Rb2UO4 (I4/mmm) / DD-RSH-CAM / computed bandgap: 6.2 eV
Si2H4O2SSe (Pc) / r2SCAN+rVV10 / V/N: 14 Å³ per atom